1. amorphous In-Ga oxide (In:Ga = 1:5), Ga atom (bonded to 4 O; 4.00 Å from the defect) at an O vacancy (charge +2; the missing O was bonded to 3 Ga; nearest metals Ga at 1.4 Å, Ga at 2.2 Å, Ga at 2.4 Å, Ga at 3.4 Å and Ga at 3.5 Å): HSE06 on r²SCAN geometries (remark: such values missed their lab check; a learned potential made the glass; the structure isn't a minimum in HSE06; includes a lasting rearrangement of the glass) nuclear quadrupole coupling constant C_Q of ⁷¹Ga 29.1 MHz
2. a-Ga-Zn-O (cation ratio Ga:Zn = 2:1), Ga atom (with a share of the trapped electrons; neighbours O at 1.88, 1.88 and 1.89 Å; nearest metal Ga at 2.39 Å; 1.35 Å from the defect) at an O vacancy (charge 0; the missing O was bonded to 3 Ga; nearest metals Ga at 1.4 Å, Ga at 1.9 Å, Ga at 2.7 Å, Zn at 3.2 Å and Ga at 3.5 Å): HSE06 on r²SCAN geometries (remark: such values missed their lab check; a learned potential made the glass) nuclear quadrupole coupling constant C_Q of ⁷¹Ga -20.5 MHz, asymmetry parameter of the nuclear quadrupole interaction 0.41
3. amorphous In-Ga-Zn-O (In:Ga:Zn = 1:3:2), Ga atom (bonded to 4 O; 2.60 Å from the defect) at interstitial H (charge -1; as H on metal; nearest metals Zn at 1.7 Å, Zn at 1.7 Å, Ga at 2.6 Å, Ga at 3.0 Å and Zn at 3.6 Å): HSE06 on r²SCAN geometries (remark: such values missed their lab check; a learned potential made the glass; usually not the lowest form at this charge) nuclear quadrupole coupling constant C_Q of ⁷¹Ga 7.0 MHz
4. a-Ga-Zn-O (cation ratio Ga:Zn = 5:1), Ga atom (bonded to 5 O at 1.91 to 1.98 Å), quenched structure 7, no defects: r²SCAN with semicore states (remark: such values missed their lab check; a learned potential made the glass) nuclear quadrupole coupling constant C_Q of ⁷¹Ga 22.8 MHz
5. amorphous In-Ga-Zn-O (In:Ga:Zn = 1:1:2), Ga atom (bonded to 4 O; 3.89 Å from the defect) at an O vacancy (charge 0; the missing O was bonded to 1 In and 2 Zn; nearest metals Zn at 1.6 Å, Zn at 1.6 Å, In at 2.1 Å, Zn at 2.8 Å and In at 3.0 Å): LAK on r²SCAN geometries (remark: such values missed their lab check; a learned potential made the glass) nuclear quadrupole coupling constant C_Q of ⁷¹Ga -7.8 MHz
6. a-In-Ga-O (cation ratio In:Ga = 1:2), Ga atom (bonded to 4 O at 1.84 to 1.89 Å) (the lower in coupling of 2 such), quenched structure 4, no defects: LAK on r²SCAN geometries (remark: such values missed their lab check; a learned potential made the glass) nuclear quadrupole coupling constant C_Q of ⁷¹Ga -8.1 MHz
7. amorphous In-Ga-Zn-O (In:Ga:Zn = 3:1:1), Ga atom (bonded to 4 O; 3.75 Å from the defect) at an O vacancy (charge +2; the missing O was bonded to 3 In; nearest metals In at 2.2 Å, In at 2.5 Å, In at 3.1 Å, Ga at 3.5 Å and In at 3.5 Å): LAK on r²SCAN geometries (remark: such values missed their lab check; a learned potential made the glass) nuclear quadrupole coupling constant C_Q of ⁷¹Ga 27.9 MHz
8. a-Ga-Zn-O (cation ratio Ga:Zn = 1:5), Ga atom (bonded to 5 O; to 4 O without the defect; 2.63 Å from the defect) at interstitial H (charge -1; as a hydroxyl; nearest metals Zn at 2.4 Å, Zn at 2.4 Å, Zn at 2.5 Å, Ga at 2.6 Å and Zn at 2.8 Å): LAK on r²SCAN geometries (remark: such values missed their lab check; a learned potential made the glass; metals trap two of the electrons, and in HSE06 such forms are almost never as stable as charge +1; the sign means little, as η is near 1) nuclear quadrupole coupling constant C_Q of ⁷¹Ga -14.8 MHz
9. amorphous In-Ga-Zn oxide (In:Ga:Zn = 1:4:1), Ga atom (bonded to 4 O at 1.84 to 1.89 Å), defect-free, quenched sample 5: LAK on r²SCAN geometries (remark: such values missed their lab check; a learned potential made the glass) nuclear quadrupole coupling constant C_Q of ⁷¹Ga -12.6 MHz
10. amorphous In-Ga oxide (In:Ga = 1:1), Ga atom (bonded to 4 O; to 5 O without the defect; 3.29 Å from the defect) at an O vacancy holding one H (charge -1; as H on metal; the missing O was bonded to 2 In and 1 Ga; nearest metals Ga at 1.5 Å, In at 1.8 Å, In at 2.3 Å, Ga at 3.0 Å and Ga at 3.3 Å): LAK on r²SCAN geometries (remark: such values missed their lab check; a learned potential made the glass; it may ionize in a larger cell; metals trap two of the electrons, and in HSE06 such forms are almost never as stable as charge +1; the sign means little, as η is near 1) nuclear quadrupole coupling constant C_Q of ⁷¹Ga -18.0 MHz
11. amorphous Ga-Zn oxide (Ga:Zn = 1:2), Ga atom (bonded to 4 O; 3.24 Å from the defect) at interstitial H (charge -1; as H on metal; nearest metals Ga at 1.6 Å, Zn at 2.9 Å, Zn at 3.1 Å, Ga at 3.2 Å and Zn at 3.4 Å): HSE06 on r²SCAN geometries (remark: such values missed their lab check; a learned potential made the glass; usually not the lowest form at this charge) nuclear quadrupole coupling constant C_Q of ⁷¹Ga -18.6 MHz
12. amorphous Ga2O3, Ga atom (bonded to 5 O; 2.42 Å from the defect) at an O vacancy holding two H (charge +2; as one H on metal and a hydroxyl; the missing O was bonded to 3 Ga; nearest metals Ga at 1.7 Å, Ga at 2.1 Å, Ga at 2.9 Å, Ga at 3.3 Å and Ga at 3.4 Å): LAK on r²SCAN geometries (remark: such values missed their lab check; a learned potential made the glass) nuclear quadrupole coupling constant C_Q of ⁷¹Ga 15.6 MHz